DFT results

Pd₇Ge [Fm3̄m] by r²SCAN => density 11.42 g cm⁻³, decomposition energy (negative if stable) 48 meV per atom, cohesive energy 4.25 eV atom⁻¹, electronic DOS g(EF) 1.24 per eV per atom
Sc5TaC4 [C2/m] by r²SCAN => density 5.07 g cm⁻³, decomposition energy (negative if stable) -1 meV per atom, cohesive energy 6.53 eV atom⁻¹, electronic DOS g(EF) 0.31 per eV per atom
half-Heusler ScNiSb [F-43m] by r²SCAN => density 6.67 g cm⁻³, decomposition energy (negative if stable) -238 meV per atom, cohesive energy 4.71 eV atom⁻¹
CaV₄O₉ [P4/n] by r2SCAN+U => density 3.73 g cm⁻³, decomposition energy (negative if stable) 8 meV per atom
InAlBi₂ [I4̄2d] by r²SCAN => density 6.60 g cm⁻³, decomposition energy (negative if stable) 2 meV per atom, cohesive energy 2.68 eV atom⁻¹, electronic DOS g(EF) 0.00 per eV per atom
LuAg₂Cd [Fm3̄m] by r²SCAN => density 10.43 g cm⁻³, decomposition energy (negative if stable) -3 meV per atom, cohesive energy 3.04 eV atom⁻¹, electronic DOS g(EF) 0.52 per eV per atom
Ag₃Hg₂Ga₃Te₈ [P4̄] by r2SCAN+rVV10 => density 6.49 g cm⁻³, decomposition energy (negative if stable) 7 meV per atom, cohesive energy 2.77 eV atom⁻¹
Ca4Mg3H14 [P-62m] by r²SCAN => density 1.79 g cm⁻³, decomposition energy (negative if stable) 1 meV per atom, cohesive energy 2.70 eV atom⁻¹
ZnCoB₄C₁₆N₁₆ [P3̄m1] by r2SCAN+rVV10 => density 1.73 g cm⁻³, decomposition energy (negative if stable) 559 meV per atom, cohesive energy 5.87 eV atom⁻¹
BaVO₃ [P1] by r2SCAN+U => density 6.02 g cm⁻³, decomposition energy (negative if stable) 63 meV per atom
Mn₃CoRu₂As₃ [Amm2] by r²SCAN => density 8.46 g cm⁻³, decomposition energy (negative if stable) 30 meV per atom, cohesive energy 4.30 eV atom⁻¹, electronic DOS g(EF) 0.38 per eV per atom
thallium tetracyanoborate [I4₁/a] by r²SCAN => density 2.98 g cm⁻³, decomposition energy (negative if stable) 487 meV per atom, cohesive energy 5.58 eV atom⁻¹ [experiment: density 2.895 g/cm³ (tetragonal, calculated from X-ray cell)]
Y₂SiTe [R3̄m] by r²SCAN => density 5.02 g cm⁻³, decomposition energy (negative if stable) 9 meV per atom, cohesive energy 5.10 eV atom⁻¹, electronic DOS g(EF) 0.11 per eV per atom
Nd2Ir [Pnma] by r²SCAN => density 9.98 g cm⁻³, decomposition energy (negative if stable) -3 meV per atom, electronic DOS g(EF) 0.72 per eV per atom
Zr₂O [P312] by PBEsol => density 7.05 g cm⁻³, decomposition energy (negative if stable) 32 meV per atom, electronic DOS g(EF) 0.41 per eV per atom
CuAlP₂S₆ [P2₁/c] by r²SCAN => density 2.76 g cm⁻³, decomposition energy (negative if stable) -4 meV per atom, cohesive energy 3.75 eV atom⁻¹
Bi₃MnNb₁₂O₃₆ [P1] by HSEsol => density 6.05 g cm⁻³, decomposition energy (negative if stable) 34 meV per atom
MgCu₃Au₄ [I4/mmm] by r²SCAN => density 13.73 g cm⁻³, decomposition energy (negative if stable) 30 meV per atom, cohesive energy 3.58 eV atom⁻¹, electronic DOS g(EF) 0.28 per eV per atom
Mg₄CdFe₃P₁₆O₄₈ [P1̄] by r2SCAN+U => density 3.10 g cm⁻³, decomposition energy (negative if stable) 4 meV per atom
SrIF [P4/nmm] by r2SCAN+rVV10 => density 4.90 g cm⁻³, decomposition energy (negative if stable) -61 meV per atom, cohesive energy 4.60 eV atom⁻¹
CaMg2Pt3 [P6/mmm] by r²SCAN => density 9.93 g cm⁻³, cohesive energy 4.57 eV atom⁻¹, electronic DOS g(EF) 0.426 per eV per atom
kuramite Cu₃SnS₄ by HSE06+D3 => density 4.87 g cm⁻³ [experiment: density 4.56 g/cm³ (kuramite)]
TaCu63 [Fm-3m] by r²SCAN => density 9.38 g cm⁻³, decomposition energy (negative if stable) 22 meV per atom, cohesive energy 3.94 eV atom⁻¹, electronic DOS g(EF) 0.39 per eV per atom
MgCu2-type BaPt₂ by r²SCAN => density 13.74 g cm⁻³, decomposition energy (negative if stable) -44 meV per atom, cohesive energy 5.33 eV atom⁻¹, electronic DOS g(EF) 0.46 per eV per atom
TlIn₇(AsF₆)₈ [R3̄] by r²SCAN => density 4.32 g cm⁻³, decomposition energy (negative if stable) 249 meV per atom, cohesive energy 3.54 eV atom⁻¹
UZrC2 [R-3m] by PBEsol => density 10.70 g cm⁻³, decomposition energy (negative if stable) 21 meV per atom, electronic DOS g(EF) 0.69 per eV per atom
Dy₃Au₃Sb₄ [I4̄3d] by r²SCAN => density 10.79 g cm⁻³, decomposition energy (negative if stable) -48 meV per atom
cation-ordered wurtzite Zn₃WN₄ by r²SCAN => density 7.43 g cm⁻³, decomposition energy (negative if stable) -188 meV per atom, cohesive energy 4.36 eV atom⁻¹
KLuMgSe₃ [Cmcm] by r²SCAN => density 4.69 g cm⁻³, decomposition energy (negative if stable) 57 meV per atom, cohesive energy 4.17 eV atom⁻¹
CaPb₃ [Pm3̄m] by r²SCAN => density 9.26 g cm⁻³, decomposition energy (negative if stable) -49 meV per atom, cohesive energy 3.04 eV atom⁻¹, electronic DOS g(EF) 0.26 per eV per atom
Mn₁₆Rh₁₅GaSi₁₆ [Cm] by r²SCAN => density 7.30 g cm⁻³, decomposition energy (negative if stable) 21 meV per atom, cohesive energy 5.07 eV atom⁻¹, electronic DOS g(EF) 0.36 per eV per atom
Hf2MoTl [Fm-3m] by r²SCAN => density 13.70 g cm⁻³, decomposition energy (negative if stable) 174 meV per atom, cohesive energy 5.06 eV atom⁻¹, electronic DOS g(EF) 0.50 per eV per atom